DFT results

Si2N2O [Cmc21], Ni on Si's site, charge -2, spin 1, about C1 symmetry, nucleus: N with 2 Si at 1.64 to 1.65 Å and 1 Ni at 1.93 Å, 1.93 Å from the atom with the most spin by DD-PBE0 on HSE06 geometries => ¹⁴N isotropic hyperfine coupling constant 2.27 MHz, ¹⁴N dipolar HFCC A_dip (A∥ = A_iso + 2A_dip) 1.07 MHz, Voronoi spin population of the atom 0.034 electrons
cubic La2O3 [Ia-3], S on O's site by DD-RSH-CAM (remark: r2SCAN misplaces the host's 4f levels; the host's gap may be too wide) => (2+/0) charge transition level above the VBM 2.72 eV, (2+/0) charge transition level below the CBM 3.49 eV, (0/1-) charge transition level above the VBM 5.43 eV, (0/1-) charge transition level below the CBM 0.78 eV
bilayer of BiTeI (Te-Bi-I from the bottom) on BiTeI (I-Bi-Te from the bottom) in AcB CbA stacking, registry given bottom first, anions in caps by LDA (remark: not checked against measurements) => interlayer gap Δz between the interfacial atomic planes 3.047 angstrom, interlayer shear frequency ω_S in the rigid-layer model 11.4 cm^-1, rigid-layer breathing mode frequency 25.0 cm^-1
reaction Hf(N(CH3)2)3(NH2)(Cp)* + H* → Hf(N(CH3)2)2(NH2)(Cp)* + HN(CH3)2* on Hf/N-terminated HfN(100) by rev-vdW-DF2 (remark: this method missed its lab check; a much lower path may exist) => activation barrier with respect to the separately adsorbed reactants 1.81 eV
gas-phase dissociative ionization e⁻ + MnCp(CO)2(N2) → MnCp(CO)(N2) + CO⁺ + 2 e⁻ by ωB97M-V//ωB97X-D3(BJ) (remark: the double hybrid and the other functionals disagree; a ground state's spin is unsure) => minimum energy thermochemically required for the reaction at 0 K 15.78 eV
amorphous indium-zinc oxide (1:5 In:Zn), Zn atom (with a share of the trapped electrons; neighbours O at 1.94, 1.95 and 2.07 Å; nearest metal Zn at 2.42 Å; 4.34 Å from the defect) at interstitial H (charge -1; as a hydroxyl; nearest metals Zn at 2.4 Å, Zn at 2.4 Å, In at 2.6 Å, Zn at 2.7 Å and In at 2.9 Å) by LAK on r2SCAN geometries (remark: such values missed their lab check; a learned potential made the glass; it may ionize in a larger cell; metals trap two of the electrons, and in HSE06 such forms are almost never as stable as charge +1) => ⁶⁷Zn NQCC (C_Q) -22.0 MHz, asymmetry η_Q of the quadrupole coupling tensor 0.41
amorphous SiO₂ slab carrying 4.1 F atoms per nm² of surface, etch step (*O)2SiF2 + H2O(g) → (*O)SiF2(OH) + *OH (H2O breaking the Si-O back bond; once the site has reacted with 1 HF), 1.45 nm² slab cell, reaction at the Si with starting bonds of 1.56 and 1.57 Å to F and 1.60 and 1.60 Å to O, of which the 1.60 Å one is cleaved by transition-state theory on HSE06-D3(BJ)//r2SCAN+rVV10 with a ωB97M-V cluster correction (remark: r2SCAN+rVV10 missed its lab check on barriers; one patch of a glass that a learned potential made; one site of one small amorphous model; the surface is metastable, as it has a lower form) => log base 10 of the number of barrier crossings per second per open site from the gas at 25 °C and 1 Torr -11.1, log base 10 of the number of barrier crossings per second per open site from the gas at 250 °C and 1 Torr -5.5, log base 10 of the number of barrier crossings per second per open site from the gas at 600 °C and 1 Torr -2.4, log base 10 of the per-second reaction rate constant of the adsorbed species at 25 °C -6.8, log base 10 of the per-second reaction rate constant of the adsorbed species at 250 °C 1.3, log base 10 of the per-second reaction rate constant of the adsorbed species at 600 °C 5.6
the aqueous cleavage of the Ti-O bond of Ti(OH)3-OTi(OH)3 (a cluster model of TiO2) by HF, 4 further explicit waters, etchant at 1 mol/L, a path on which the metal first binds the new group by LC-ωPBE-D3(BJ)/SMD//B3LYP-D4 (remark: this method missed its lab check; the metal has fewer neighbors than in many solids, so may react far more easily than its film; the metal may hold too few waters; ωB97M-V's barriers on metals are below measured ones; forms with a further bridge, which can be much lower, were left out) => Gibbs free energy barrier at 25 °C (largest rise from the reactants or any preceding minimum) 32.6 kJ mol⁻¹, base-10 logarithm of the per-bond Eyring rate in s⁻¹ at 25 °C and an etchant concentration of 1 mol L⁻¹ 7.1
pristine wurtzite ZnO(101̄0), surface Zn atom (bonded to 3 O, and to O of the adsorbate; level with the adsorbate-free surface's top heavy atom; one of 2 alike) beside reacted hexafluoroacetylacetone (enol) (split into C5HF6O2 (on Zn) and H (on O)), adsorbed at an areal density of 0.75/nm² by PBEsol ΔSCF on r2SCAN+rVV10 geometries (remark: its lab check passed, but had no case like this; other products may be lower) => E_B(Zn 2p3/2) − E_B(substrate Zn 2p3/2) 0.21 eV
rutile tin dioxide, complex formed by an In substitutional on Sn and an interstitial H atom, charge +1, spin 1/2, about C1 symmetry, nucleus: In with 6 O at 2.06 to 2.31 Å, part of the defect, 2.3 Å from the atom with the most spin by DD-PBE0 on HSE06 geometries => quadrupolar coupling constant C_Q of ¹¹⁵In 220 MHz, Voronoi spin population of the atom -0.004 electrons
amorphous In-Ga-Zn oxide (In:Ga:Zn = 3:2:1), O atom (bonded to 4 In; 3.95 Å from the defect) at an O vacancy holding one H (charge +1; as H on metal; the missing O was bonded to 4 In; nearest metals In at 2.0 Å, In at 2.2 Å, In at 2.2 Å, In at 2.3 Å and Ga at 3.3 Å) by LAK on r2SCAN geometries (remark: such values missed their lab check; a learned potential made the glass) => ¹⁷O quadrupole coupling constant (C_Q) 2.39 MHz
a single Cr adatom at a B step (with a triangular microfacet) of Ru(0001) by PBEsol (remark: the same calculation in r2SCAN+rVV10 missed its lab check on metal adatoms; functionals disagree on its spin) => adatom binding energy at the foot of the step, relative to the free atom (negative if bound) -4.137 eV
first-order saddle point along the gas-phase oxidative-addition pathway from CuI + CH₃OH to CuH(CH₃O)I, along the triplet reaction coordinate by ωB97X-D3(BJ) => r(O–H) for the bond being broken 1.35 angstrom, Mayer bond order (MBO) of the O–H bond being broken 0.34, r_Cu–O (forming bond) 1.91 angstrom, Cu–O Mayer bond order (forming bond) 0.57, r_Cu–H (forming bond) 1.75 angstrom, Cu–H Mayer bond order (forming bond) 0.57
GeS₂ (amorphous), one CO2 molecule, at one cell's bottleneck, in a ring of 10 Ge and 10 S atoms, centred 2.76 Å from the nearest atom of the undisturbed glass, closest contact O to S 2.96 Å by PBE0-D3(BJ) on r2SCAN+rVV10 geometries (remark: not checked against measurements; a learned potential made the glass) => permeation energy barrier ΔE_perm (top of the easiest pathway through the glass, with the free gas as zero) -0.07 eV, energy barrier for diffusion along the easiest path through the glass (highest point minus lowest-energy site) 0.30 eV
six-coordinate site of α-AlF₃(011̄2), ligand transfer F* + Al(C2H5)3 → C2H5* + AlF(C2H5)2, which hands C2H5 to a top Al atom (originally bonded to 6 F), simulation cell with a 1.92 nm² cross-section parallel to the surface by ωB97M-V//r2SCAN+rVV10 (remark: r2SCAN+rVV10 missed its lab check on barriers; a higher saddle may lie on the way; a lower path may exist) => E(TS) − E(adsorbed state) 1.29 eV, ΔE_TS (relative to the separated reactants) -0.63 eV, reverse barrier from the adsorbed products 0.87 eV
isolated Ru adatom at a close-packed step edge of Ni(100) by RPBE (remark: the same calculation in r2SCAN+rVV10 missed its lab check on barriers; the adatom is metastable, as it's lower once it enters or rearranges the surface) => migration barrier on the upper terrace, by hopping 0.865 eV, migration barrier along the step bottom, by hopping 0.442 eV, barrier for adatom descent by rolling over the step edge, from the upper-edge site 1.262 eV, ES barrier for descent by hopping, E_saddle(step) − E_saddle(terrace) 0.457 eV, step-down diffusion barrier via atomic exchange, relative to the upper-edge site 0.674 eV, Ehrlich-Schwoebel (ES) barrier, exchange mechanism, as descent saddle minus terrace saddle -0.131 eV
polar orthorhombic (Pca21) Hf₀.₅Zr₀.₅O₂ with La on 12.5% of the cation sites and Mo on 6.25% of the cation sites, σ = 0, single SQS configuration, Hf₁₃Zr₁₃La₄Mo₂O₆₄ by r2SCAN+rVV10 => volume/cation 35.18 Å^3, average polar distortion amplitude per anion, measured from the fluorite positions 0.246 angstrom
amorphous oxide with a metal composition of In:Ga:Zn = 5:1:3, Zn atom (neighbours O at 1.95, 1.95 and 2.03 Å; H at 1.63 Å; nearest metal Zn at 2.70 Å; 1.63 Å from the defect) at an O vacancy holding one H (charge +1; as H on metal; the missing O was bonded to 2 In and 2 Zn; nearest metals Zn at 1.9 Å, Zn at 2.0 Å, In at 2.2 Å, In at 2.4 Å and Ga at 3.3 Å) by r²SCAN (remark: not checked against measurements; a learned potential made the glass; without the cell's charged background, about 0.2 eV higher per unit of positive charge; with the core hole its sign may differ) => initial-state ΔBE(Zn 1s) vs. the Zn mean in the defect-free film 0.91 eV, initial-state ΔBE(Zn 1s) vs. the same atom without the defect 0.65 eV
additional C atom in a-Mo₂C, one supercell, lowest-energy site, neighbors Mo 2.06, Mo 2.09, Mo 2.11, Mo 2.13, Mo 2.13, Mo 2.23 Å by r²SCAN (remark: a learned potential made the glass) => net Bader charge of the carbon atom -1.49 e, approximate partial atomic volume of carbon 6.0 Å^3, largest displacement magnitude among host atoms (on Mo) 0.22 angstrom
SiH₃Cl* → SiH₃* + Cl* on Ni/Si-terminated NiSi(111) with 1.3 iPr-amd per nm², 1.54 nm² cell, iPr-amd: N,N'-diisopropylacetamidinate by harmonic transition-state theory on rev-vdW-DF2 (remark: this method missed its lab check on clean surfaces' barriers; an adsorbed state may be short-lived; only an estimate, as no saddle converged) => log10(k_1/s⁻¹), forward step, T = 200 °C 9.8, log10(k_1/s⁻¹), forward step, T = 300 °C 10.1, log10(k_1/s⁻¹), forward step, T = 400 °C 10.3
bare p(2x2) Ge(100) slab with buckled Ge–Ge dimers, band of the antisymmetric C-H stretch of CH3 bonded to N (2 modes per cell) at the reacting site after the step SiMe3(NMe2) → SiMe3* + NMe2*, cell covering 1.3 square nanometres by PBEsol (remark: the product may have lower forms) => intensity-weighted mean harmonic frequency 2987 cm^-1
bare (111)-oriented aluminum surface, C atom (bonded to 3 H and N; one of 6 alike) of intact adsorbed HfCp(NMe2)3, adsorbed at an areal density of 0.91/nm² by PBEsol ΔSCF on r2SCAN+rVV10 geometries (remark: its lab check passed, but had no case like this; the hole is probably overscreened in this small cell; a charge-transfer final state, so the main line may lie higher) => C 1s core-level binding energy (CLBE, Fermi-level reference, aligned to one measured peak) 287.03 eV
O vacancy with added F near the amorphous Al₂O₃/amorphous SiO₂ interface, depth in a-SiO₂ = 1.7 Å, relative to interface 1 by HSE06 (remark: one site in one model; includes a wider rearrangement of the stack; this method missed its lab check) => (+1/-1) charge transition level above the VBM of amorphous Al₂O₃ 4.67 eV
silver-containing [11̄0] symmetric tilt boundary Σ11(113) in bcc molybdenum, substitutional at Mo site, 3.04 solute atoms/nm² by PBEsol + Landauer transport (remark: the same calculation in r2SCAN missed its lab check on pure metals' clean boundaries; may not be converged) => additional specific resistance due to the solute 0.208 fΩ m², Sharvin-corrected specific resistance 1.03 fΩ m², mean reflection coefficient for electrons 56.3 %, G/A (Landauer) 0.5495 ×10¹⁵ S/m²